{"formula": "N(ads) on Rh(111)", "xc": "rev-vdW-DF2", "shortest bond from adsorbate N to surface Rh [Å]": 1.89}